Calculated properties

Al2GaSb3 in I-4m2, antimony-site selenium (next to 4 Al), on 1 of 15 sublattice sites
functional: r²SCAN
lattice parameter along the a axis: 4.352 Å
c-axis length: 18.44 Å
average distance from the dopant site to its 4 nearest neighbors: 2.607 Å
per-atom volume change ΔV/V0: -0.776 %

9R-ZnS in R3m
functional: PBE
lattice parameter along the a axis: 3.843 Å
c-axis length: 28.32 Å
experimental value: a = 3.82, c = 28.08 Å (9R)

HfZrS3Se in P3m1, I substituting for S (site 1 of 3), 1 in 12
functional: PBE+D3(BJ)
lattice parameter along the a axis: 3.650 Å
c-axis length: 11.98 Å
average distance from the dopant site to its 3 nearest neighbors: 2.944 Å
per-atom volume change ΔV/V0: 3.151 %

NNb in I41md, nitrogen-site germanium, x_Ge = 10%
functional: LDA
lattice parameter along the a axis: 2.926 Å
c-axis length: 10.41 Å
average distance from the dopant site to its 6 nearest neighbors: 2.381 Å
per-atom volume change ΔV/V0: 6.013 %

wurtzite AlAs in P63mc
functional: r²SCAN
lattice parameter along the a axis: 4.005 Å
c-axis length: 6.589 Å

S2V, vanadium-site hafnium in a sheet, on 1 of 12 sublattice sites
functional: PBEsol
lattice parameter along the a axis: 3.168 Å
thickness excluding van der Waals radii: 2.950 Å
average distance from the dopant site to its 6 nearest neighbors: 2.464 Å
relative change in area per atom: 2.832 %

AlInNSb in P3m1
functional: PBEsol
lattice parameter along the a axis: 3.877 Å
c-axis length: 6.567 Å

ordered Zn0.75Cd0.25Se in P-43m, cadmium-site copper, on 1 of 4 sublattice sites
functional: PBE
lattice parameter along the a axis: 5.811 Å
average distance from the dopant site to its 4 nearest neighbors: 2.432 Å
per-atom volume change ΔV/V0: -2.270 %

HfN2Nb in P-6m2, niobium-site tantalum, x_Ta = 11.1%
functional: PBE
lattice parameter along the a axis: 3.050 Å
c-axis length: 5.549 Å
average distance from the dopant site to its 6 nearest neighbors: 2.206 Å
per-atom volume change ΔV/V0: -0.018 %

rock-salt PbTe in Fm-3m
functional: PBE
lattice parameter along the a axis: 6.568 Å
crystallographic density Dx: 7.847 g cm⁻³
⟨dNN⟩: 3.284 Å
minimum distance between any two atoms: 3.284 Å
experimental value: a = 6.46 Å (cubic, 298 K), density 8219 kg/m³ (cubic, 300 K)

YSc2In2N5 in Immm
functional: PBE
lattice parameter along the a axis: 3.301 Å
b: 4.708 Å
c-axis length: 16.47 Å

O3W in P4/nmm
functional: PBE
lattice parameter along the a axis: 5.346 Å
c-axis length: 4.004 Å
experimental value: a = 5.25, c = 3.915 Å (tetragonal, above 700 °C)